Simulation summary

low-density amorphous InGaZnO4 (5.24 g/cm³), O atom (bonded to 2 In, 1 Ga and 1 Zn at 1.93 to 2.39 Å), sample 7, generated by quenching, no defect introduced
functional: LAK on r2SCAN geometries
remark: such values missed their lab check; a learned potential made the glass
¹⁷O NMR quadrupolar coupling parameter C_Q: 2.16 MHz